DFT results

Task: estimate the DFT-r2SCAN result for iridium-193 Mössbauer spectra of Ba1 Ir3 Si2 (P6/mmm, no. 191).
Answer: quadrupolar splitting for Ir 0.96 mm/s, EFG Vzz (Ir) 6.02 ×10²¹ V/m² and Ir-site field-gradient asymmetry parameter 0.44